Formula & Symmetry & Method & Density of electronic states g(E) within roughly 0.2 eV on either side of the Fermi level [states/eV per atom] \\
\hline
CaNi2AlIn & I-4m2 & BEEF-vdW & 0.622 \\
YRh2B2C & I4/mmm & HSE06 & 0.217 \\